First-principles data

When an isolated neutral Ne–Y atom pair (Φ = V/VC, with VC the bare-nucleus Coulomb repulsion, lowest electronic state found) is calculated with scalar-relativistic r²SCAN (remark: not checked against measurements), the interatomic screening function at 3 Å separation is 3.89e-05 and the interatomic screening function at 3.25 Å separation is 2.19e-05.
When one Cl2 molecule in SiO2 with an amorphous structure (one amorphous cell, at its Si7O7 ring bottleneck, nearest atom 2.2 Å from the center in the gas-free matrix, minimum penetrant–matrix distance Cl–O 2.79 Å) is calculated with transition-state theory on r²SCAN+rVV10 (remark: not checked against measurements; a learned potential made the glass; may hold only below about 10^2 Pa; uncertain by an order of magnitude or more; a real film may be far more permeable), the log₁₀ gas permeability in mol·m/(m²·s·Pa), that cell, dilute limit, 25 °C is -42.2.
When an In atom (bonded to 5 O; 2.84 Å from the defect) at interstitial H (charge -1; as a hydroxyl; nearest metals Zn at 2.5 Å, In at 2.6 Å, In at 2.8 Å, In at 2.9 Å and In at 2.9 Å) in a-InZnO (In:Zn = 5:1) is calculated with LAK on r²SCAN geometries (remark: such values missed their lab check, which had only other elements; a learned potential made the glass; it may ionize in a larger cell; metals trap two of the electrons, and in HSE06 such forms are almost never as stable as charge +1; includes a lasting rearrangement of the glass; the sign means little, as η is near 1), the quadrupole coupling constant C_Q of ¹¹⁵In is -326 MHz.
When an O atom (bonded to 1 In, 1 Ga and 1 Zn; 3.03 Å from the defect) at an O vacancy holding one H (charge +1; as H on metal; the missing O was bonded to 2 In and 2 Zn; nearest metals Zn at 1.8 Å, Zn at 1.8 Å, In at 2.6 Å, In at 2.7 Å and Ga at 2.8 Å) in melt-quenched amorphous InGaZnO4 (quench rate 270 K/ps) is calculated with r²SCAN (remark: not checked against measurements; a learned potential made the glass; without the cell's charged background, about 0.2 eV higher per unit of positive charge; with the core hole its sign may differ), the initial-state O 1s core-level binding energy shift relative to the O average in the defect-free film is 0.26 eV and the ΔEB(O 1s, initial state) with respect to the same site in the defect-free cell is 0.21 eV.
We ran LAK on r²SCAN geometries on a Ga atom (bonded to 5 O at 1.87 to 2.00 Å) (the higher in coupling of 2 such) in amorphous mixed oxide of indium, gallium and zinc in the atomic proportions 1:3:2 (quenched sample no. 7, free of defects) (remark: such values missed their lab check; a learned potential made the glass) and found that its ⁷¹Ga C_Q is -7.4 MHz.
We ran r²SCAN on polar orthorhombic Hf0.5Zr0.5O2 whose cation sites are 6.25% Y and 3.12% Ge, with 1.56% of the O sites vacant to compensate (unstressed, disorder represented by a single Zr15Hf14Y2GeO63 quasirandom cell) (remark: not checked against measurements) and found that its average ion-clamped dielectric constant ε∞ is 4.77.
When EtOH adsorbed on fluorinated rutile SnO2(110), with 4.7 terminal F and 4.7 bridging F per nm² (coverage 0.78 per nm², intact) is calculated with r²SCAN+rVV10, the surface deformation energy is 0.92 eV, the E_def(adsorbate) is 0.07 eV, the ΔE_int of the deformed adsorbate and slab is -1.95 eV and the non-local van der Waals contribution to the adsorption energy is -0.27 eV.
We ran r²SCAN+rVV10 on the tetragonal P42/nmc phase of Hf0.25Zr0.75O2 with 3.12% of the O sublattice left vacant without charge compensation (unstressed, disorder represented by a single Zr24Hf8O62 quasirandom cell) (remark: not checked against measurements) and found that its average ion-clamped dielectric constant ε∞ is 5.46.
When the third intermediate in the aqueous cleavage of the Si-O bond of SiF3-OSi(OH)2F (a cluster model of SiO2) by HF with H3O⁺ (3 further explicit waters, etchant at 1 mol/L, its parts already together, associative path; at this point: adduct) is calculated with ωB97M-V/SMD//B3LYP-D4, the WBI of the Si–O bond to the leaving group is 0.34, the central Si atomic charge (IAO) is 2.02 e and the leaving-oxygen IAO charge is -0.84 e.
When the reaction Ti(CH3)Cl3* + SiH3* → Ti(CH3)Cl2* + SiH3Cl* on Si-terminated C49-TiSi2(021) (axes a < c < b) is calculated with rev-vdW-DF2 (remark: the barrier may be too low, as DFT didn't follow the whole path; DFT didn't follow the whole path), the d(Ti–Cl) at the transition state for the bond being cleaved is 3.04 Å, the transition-state Cl–Si distance for the bond being formed is 2.29 Å, the rigid-slab imaginary frequency at the first-order saddle point, given as a positive number is 76 cm⁻¹, the Q_ads^TS (Bader, net) is -0.48 e and the zero-point energy correction to the forward activation energy is -0.02 eV.
We ran PBEsol on perovskite SrHfO3 with 1 Al for Hf and 1 Nb for Hf in 8 formula units (lowest arrangement found, stress-free, space group P-1, pseudocubic axes a ≤ b ≤ c) (remark: the same calculation in PBEsol on the r2SCAN+rVV10 structure missed its lab check) and found that its aa component of the electronic dielectric tensor is 4.54, its ε∞ (E ∥ b) is 4.53 and its optical-frequency dielectric constant for E ∥ c is 4.54.
When the reaction H2(g) + CH3* → H* + CH4(g) (exchange with a surface group; the molecule's H atom bonds to the surface group's C atom, and the rest of the molecule stays on the surface) at a surface Ga atom on otherwise clean GaN(11-20) surface (H* on an N next to the site, 1.14 nm² cell) is calculated with rev-vdW-DF2//r²SCAN+rVV10 (remark: not checked against measurements; a state may be no true minimum), the adsorption energy prior to reaction, negative for binding is -0.07 eV.
When gaseous SnMe2(CF3)⁻ (singlet, anion of: dimethyl(trifluoromethyl)tin) is calculated with ωB97X-D3(BJ), the Hirshfeld partial charge on tin is -0.02 e, the Hirshfeld charge q(CH3) of each methyl ligand is -0.28 e and the Hirshfeld charge of the trifluoromethyl group is -0.41 e.
When SiO* on Al-terminated RuAl(100) is calculated with rev-vdW-DF2, the ZPE change on adsorption is 0.04 eV, the Bader charge on the adsorbate (net) is -1.94 e, the adsorption-induced work function shift Δφ for a surface area of 1.07 nm² per adsorbate is 0.61 eV and the highest-frequency harmonic mode of the adsorbate is 582 cm⁻¹.
We ran RPBE//rev-vdW-DF2 on Al(hfac) adsorbed on Cu(111) (hfac: hexafluoroacetylacetonate) (remark: the same calculation in rev-vdW-DF2 missed its lab check) and found that its formation energy relative to Al(s), H2O(g), CH4(g), HF(g) and H2(g) is 9.74 eV.
We ran r²SCAN on interstitial fluorine diffusion in Ni3Al in No. 221 (highest saddle point along the three-dimensional migration path, F adjacent to 2 Al and 4 Ni) (remark: run without spin, though r2SCAN would give the crystal moments; rough, from a coarse k-mesh) and found that its V_rel is 12.7 Å³.
We ran HSE06 on a Si dangling bond (backed by two Si and one O) with B in place of the Si near the interface of La-doped HfO2/SiO2 on Si(001) (bottom interface Si(001)/SiO2, no. 4, 0.4 Å on the Si side) (remark: one site in one model; shallow levels aren't counted) and found that its stable defect charge state q from VBM to CBM of Si is 0.00 e.
We ran RPBE ΔSCF on r²SCAN+rVV10 geometries on an N atom (bonded to 2 C and Ti, and to Ir of the surface; one of 3 alike) of intact adsorbed Ti(NMe2)4 on bare Ir(111) (coverage 0.98 per nm²) (remark: not checked against measurements) and found that its XPS chemical shift of N 1s relative to nitrogen bonded to 2 C and Ti in gaseous tetrakis(dimethylamido)titanium, corrected by adding the adsorbate-free substrate's work function is 1.29 eV.
We ran transition-state theory on ωB97M-V//r²SCAN+rVV10 on H2 adsorbed on a full inhibitor layer of acetic acid (bound by AcOH + NH2* → C2H3O2* + NH3; 4.3 per nm²) on NH2/NH-terminated amorphous Si3N4 (4.3 NH2/nm², 4.3 NH/nm²) (lateral cell area: 1.16 nm²) (remark: r2SCAN+rVV10 missed its lab check on layers' densities and losses; one patch of a glass that a learned potential made; the slab has a lower form) and found that its activation energy for molecular desorption from the Arrhenius equation at 250 °C is 0.02 eV, its lg(k_des/s⁻¹), molecular desorption, T = 150 °C is 12.3, its lg(k_des/s⁻¹), molecular desorption, T = 250 °C is 12.4, its lg(k_des/s⁻¹), molecular desorption, T = 350 °C is 12.4 and its lg(k_des/s⁻¹), molecular desorption, T = 450 °C is 12.4.
We ran r²SCAN on an In atom (bonded to 4 O and 1 H; to 5 O without the defect; 2.06 Å from the defect) at an O vacancy holding one H (charge +1; as H on metal; the missing O was bonded to 2 In and 1 Zn; nearest metals In at 2.0 Å, Zn at 2.1 Å, In at 2.1 Å, Ga at 3.5 Å and In at 3.5 Å) in amorphous In-Ga-Zn oxide (In:Ga:Zn = 4:2:3) (remark: such values missed their lab check, which had only other elements; a learned potential made the glass) and found that its quadrupole coupling constant C_Q of ¹¹⁵In is 160 MHz and its EFG asymmetry parameter η is 0.18.
We ran r²SCAN+rVV10 on rock salt GaN with Be on 6.25% of the cation sites and compensating vacancies on 2.08% of the N sites (stress-free, one quasi-random Ga45Be3N47 cell) and found that its Bader charge of Ga (average) is 1.75 e, its Bader charge of Be (average) is 1.73 e and its Bader charge of N (average) is -1.78 e.
When the Re_{Ti} defect in anatase TiO2 is calculated with DD-RSH-CAM (remark: spin-orbit coupling matters here, and is left out; less sure for a partly filled d or f shell), the (0/-1) charge transition level above the VBM is 4.39 eV and the (0/-1) charge transition level below the CBM is 0.27 eV.
When the decomposition of adsorbed BC to B and C adatoms on the Si-terminated (111) face of NiSi2 is calculated with harmonic transition-state theory on r²SCAN+rVV10//rev-vdW-DF2 (remark: the same calculation in rev-vdW-DF2 missed its lab check on barriers), the log₁₀ of the forward rate constant kf (s⁻¹) at 200 °C is -13.4, the log₁₀ of the forward rate constant kf (s⁻¹) at 300 °C is -8.8 and the log₁₀ of the forward rate constant kf (s⁻¹) at 400 °C is -5.6.
When Si–C bond cleavage by HF in the low-k organosilicate cluster model SiF3-CH3 in aqueous solution (1 further explicit water, etchant at 1 mol/L, associative path) is calculated with DLPNO-CCSD(T)/CBS//B3LYP-D4 plus ωB97M-V/SMD solvation (remark: this method missed its lab check), the Gibbs free energy of the reactant complex relative to the separated reactants at 25 °C is 28.2 kJ mol⁻¹, the G(adduct intermediate) − G(separated reactants) at 25 °C is 58.7 kJ mol⁻¹, the Gibbs energy of the second transition state relative to the separated reactants (Si-O forms, Si-C breaks and H transfer, 25 °C) is 157.6 kJ/mol and the free energy of the product complex with respect to the isolated reactants at 25 °C is -58.9 kJ mol⁻¹.